Calculated properties

Calculations on F₄Li₂Pd [P1̄] with r2SCAN yield an electronic contribution to the dielectric constant of 2.34, a min ω_opt(Γ) of 146 cm^-1, a maximum zone-center phonon frequency with LO-TO splitting of 635 cm^-1, a combined spectral width of the hyperbolic regions of 325 cm^-1 and a lowest polar phonon frequency of 247 cm^-1.

With HSE06, we obtain for Cs₂F₆InLi [Fm3̄m] an electronic contribution to the dielectric constant of 2.27, a min ω_opt(Γ) of 34 cm^-1 and a maximum zone-center phonon frequency with LO-TO splitting of 456 cm^-1.

With r2SCAN, we obtain for O₆RbScSe₂ [P6₃mc] an electronic contribution to the dielectric constant of 3.12, a min. optical phonon freq. of 40 cm^-1, a maximum zone-center phonon frequency with LO-TO splitting of 920 cm^-1, a highest principal index of refraction of 1.84 and a maximum principal value of the scandium Born effective charge tensor of 5.14 e.

With r2SCAN, we obtain for Zr(SCN)2S [C2/m] an electronic contribution to the dielectric constant of 5.59.

With r2SCAN, we obtain for C₂Cs₂N₇Na₃ [Fmm2] an electronic contribution to the dielectric constant of 2.86, a min. optical phonon freq. of 49 cm^-1, a maximum zone-center phonon frequency with LO-TO splitting of 2179 cm^-1 and a ν(Na) for oscillation in unison with its own images of 159 cm^-1.

Calculations on CaAu2Cl4 [I4/mcm] with HSE06 yield an electronic contribution to the dielectric constant of 3.65, a min ω_opt(Γ) of 28 cm^-1 and a maximum zone-center phonon frequency with LO-TO splitting of 351 cm^-1.

Calculations on tetragonal scheelite BiO₄V with r2SCAN yield an electronic contribution to the dielectric constant of 6.46, a min ω_opt(Γ) of 55 cm^-1, a maximum zone-center phonon frequency with LO-TO splitting of 887 cm^-1 and an average frequency ω_avg of the polar lattice vibrations of 81 cm^-1.

With r2SCAN, we obtain for Li₂O₄W [Pnma] an electronic contribution to the dielectric constant of 3.01, a min ω_opt(Γ) of -121 cm^-1 and a maximum zone-center phonon frequency with LO-TO splitting of 949 cm^-1.

With r2SCAN, we obtain for Sr4SnO6 [R-3c] an electronic contribution to the dielectric constant of 3.63, a min ω_opt(Γ) of 73 cm^-1 and a maximum zone-center phonon frequency with LO-TO splitting of 569 cm^-1.

With r2SCAN, we obtain for BaNb₂O₆ [R3m] an electronic contribution to the dielectric constant of 4.78, a min ω_opt(Γ) of 33 cm^-1, a maximum zone-center phonon frequency with LO-TO splitting of 902 cm^-1 and an average frequency ω_avg of the polar lattice vibrations of 51 cm^-1.

Calculations on Cl₃PbRb [R3c] with r2SCAN yield an electronic contribution to the dielectric constant of 3.35.

With r2SCAN, we obtain for CsLaO₈W₂ [P3̄m1] an electronic contribution to the dielectric constant of 2.67, a min ω_opt(Γ) of 34 cm^-1 and a maximum zone-center phonon frequency with LO-TO splitting of 986 cm^-1.

With r2SCAN, we obtain for CaF₆Pb₂ [P3̄m1] an electronic contribution to the dielectric constant of 2.87, a min. optical phonon freq. of 47 cm^-1 and a frequency of the highest phonon mode of 437 cm^-1.

With r2SCAN, we obtain for S₂Sn [Pnnm] an electronic contribution to the dielectric constant of 10.20. As measured, S2Sn (P-3m1) has an electronic permittivity of 7.6 (in the basal plane, infrared reflectivity).

Calculations on LiTaF6 [R-3] with r2SCAN yield an electronic contribution to the dielectric constant of 2.13, a min ω_opt(Γ) of 81 cm^-1 and a maximum zone-center phonon frequency with LO-TO splitting of 702 cm^-1.

With r2SCAN, we obtain for Ba₂GeP₂ [P2₁/c] an electronic contribution to the dielectric constant of 9.48.

With r2SCAN, we obtain for Na₂O₁₁Te₄ [Imm2] an electronic contribution to the dielectric constant of 4.16, a min. optical phonon freq. of 61 cm^-1, a maximum zone-center phonon frequency with LO-TO splitting of 784 cm^-1 and a ν(Na) for oscillation in unison with its own images of 136 cm^-1.

With r2SCAN, we obtain for Na8HfMo6O24 [P21/c] an electronic contribution to the dielectric constant of 2.93, a min ω_opt(Γ) of 34 cm^-1 and a maximum zone-center phonon frequency with LO-TO splitting of 969 cm^-1.

Calculations on Na2ZrO3 [C2/m] with r2SCAN yield an electronic contribution to the dielectric constant of 3.38.

Calculations on AuKO₂ [Cmcm] with HSE06 yield an electronic contribution to the dielectric constant of 3.21, a min ω_opt(Γ) of 84 cm^-1 and a maximum zone-center phonon frequency with LO-TO splitting of 701 cm^-1.

Calculations on CuEr₃S₇Si [P6₃] with r2SCAN yield an electronic contribution to the dielectric constant of 6.98.

Calculations on F₂HgO₂Pb₂ [C2/m] with r2SCAN yield an electronic contribution to the dielectric constant of 4.20.

With HSE06, we obtain for C₂CsLuO₆ [P4̄m2] an electronic contribution to the dielectric constant of 2.21, a min ω_opt(Γ) of 38 cm^-1 and a maximum zone-center phonon frequency with LO-TO splitting of 1638 cm^-1.

Calculations on AlF₆Na₃ [P2₁/c] with r2SCAN yield an electronic contribution to the dielectric constant of 1.84.

Calculations on AlCd₂Cl₅ [I222] with r2SCAN yield an electronic contribution to the dielectric constant of 3.17.

With r2SCAN, we obtain for Li2Si6O13 [P-1] an electronic contribution to the dielectric constant of 2.22.

With PBEsol, we obtain for AlF₆Li₃ [R3̄] an electronic contribution to the dielectric constant of 2.00, a min ω_opt(Γ) of 150 cm^-1, a maximum zone-center phonon frequency with LO-TO splitting of 706 cm^-1 and a polar coupling factor 1/ε(∞) − 1/ε(0) of 0.379.

Calculations on F₆Na₃Rh [Fm3̄m] with r2SCAN yield an electronic contribution to the dielectric constant of 2.13.

Calculations on NaMgSb [P4/nmm] with r2SCAN yield an electronic contribution to the dielectric constant of 7.65, a min ω_opt(Γ) of 82 cm^-1, a maximum zone-center phonon frequency with LO-TO splitting of 285 cm^-1 and an average frequency ω_avg of the polar lattice vibrations of 102 cm^-1.

With HSE06, we obtain for F₆Pb₂Ra [P3̄m1] an electronic contribution to the dielectric constant of 2.72, a min. optical phonon freq. of -17 cm^-1 and a frequency of the highest phonon mode of 333 cm^-1.

With r2SCAN, we obtain for ILuO₃Zr [C2/m] an electronic contribution to the dielectric constant of 4.53, a min ω_opt(Γ) of 60 cm^-1, a maximum zone-center phonon frequency with LO-TO splitting of 703 cm^-1 and a minimum principal static dielectric constant εs,min of 12.76.

With r2SCAN, we obtain for H₇K₄P₃ [R3] an electronic contribution to the dielectric constant of 2.81, a min ω_opt(Γ) of -48 cm^-1 and a maximum zone-center phonon frequency with LO-TO splitting of 2358 cm^-1.